DFT results

According to DFT-r2SCAN, V8Ga (space group C2/m) has a highest magnetic moment on any atom of 1.13 μ_B, a saturation magnetisation μ_0M_s of 0.00 T and an absolute DOS spin polarization at EF of 0.00 %.

According to DFT-r2SCAN, a (0001) slab of KSnAs (space group P63mc) has a specific surface energy of 0.44 J/m^2.

At the DFT-r2SCAN level, Mg4Ni5Sb4 (space group R3m) shows a particle elongation (Gibbs–Wulff construction) of 1, a degree of flatness of the equilibrium particle shape of 1.06, a proportion of the equilibrium particle surface occupied by the dominant facet type of 35 %, an area-averaged γ of the equilibrium crystal shape (ECS) of 1.038 J/m^2, a 5 nm particle formation energy of -0.234 eV per atom and an ECS sphericity of 0.94.

At the DFT-HSE06 level, Ba2SrTeO6 (space group R-3) shows a theoretical band gap Eg of 5.38 eV.

According to DFT-r2SCAN, CaMg8Zn15S24 (space group P1) has a bulk modulus K of 69 GPa.

According to DFT-r2SCAN, Sc6RuBi2 (space group P-62m) has a ΔEf of -0.61 eV per atom.

According to r2SCAN+U, BaMn2V2O8 (space group I41/acd) has an OH adsorption free energy of 0.33 eV, an oxygen evolution overpotential η of 1.00 V, a ΔG(OH* → O*) of 2.23 eV and an absolute difference between 1.6 eV and the free energy change of the OH-to-O step of 0.63 eV.

According to DFT-r2SCAN, the (152) surface of Hg4CdSe4S (space group Imm2) has a specific surface energy of 0.24 J/m^2.